Simulation summary

## α-cristobalite SiO2(101) with 4.9 single silanols per nm², band of the Si-O stretch of OH bonded to Si (mixed with the bend of OH bonded to Si; motion of the slab's own bonds; 9 modes per cell) at the reacting site before the step O-H* + Hf(OiPr)4 → O-Hf(OiPr)3* + iPrOH, 1.6 nm² cell
rev-vdW-DF2 results
remark: such values missed their lab check in r2SCAN+rVV10
harmonic wavenumber (intensity-weighted mean): 900 cm-1